Calculated properties

cubic aluminium (Fm-3m, No. 225), (111) cleavage with Ge replacing Al atoms at the fracture plane, Ge coverage 3.63 atoms nm⁻² or 1 per 4 primitive 1×1 cells, no net cell charge, cleavage through a 2.30 Å interlayer gap, Ge on the relaxed free surface after separation by r2SCAN -> Bader charge of Ge -1.12 e, shortest Ge-Al distance 2.82 Å, height of Ge above the outermost host atom 0.05 Å
diamond-cubic germanium, Va_Ge-Sn_Ge associate, experimental lattice constants, q = -2 by r2SCAN -> Bader charge of Ge (mean over 6 atoms 2.8 Å from the defect's centre) -0.08 e, Bader charge of Ge (mean over 4 atoms 4.2 Å from the defect's centre) -0.03 e, Bader charge of Ge (mean over 6 atoms 4.9 Å from the defect's centre) 0.00 e